Simulation summary

Al1 As6 Be2 Ga1 Si2 (P1) by HSE06 -> m_e* 0.38 m_0
Ba1 Mo1 Se4 (I41/a) by r2SCAN -> m_e* 1.03 m_0
B2 Mg1 S4 (I4/m) by HSE06 -> m_e* 0.63 m_0
C8H10N2O6 (P1), at 1.5 GPa by rVV10 -> m_e* 4.27 m_0
O6 Pb2 Sc1 Ta1 (I4/m) by r2SCAN -> m_e* 0.31 m_0
C34H22S4 (C2/m), at 1.5 GPa by HSE06+D3(BJ) -> m_e* 1.59 m_0
Li1 Nb1 S3 (R-3) by PBEsol -> m_e* 0.83 m_0
Ca1 O6 Se1 Sn1 (P312) by HSE06 -> m_e* 0.45 m_0
Ge1 O6 Sn1 Zn2 (R3) by TASK -> m_e* 0.26 m_0
Al1 Ga1 Te2 (Cm), (001) in-plane biaxial strain of -1.5% by HSE06+D3 (remark: doubtful) -> m_e* 0.27 m_0
Sc2InGaO6 (R3), +1.5% uniaxial strain along [11-20] by PBEsol -> m_e* 0.42 m_0
Hg1 Mg1 Te2 (Pmn21) by rSCAN -> m_e* 0.10 m_0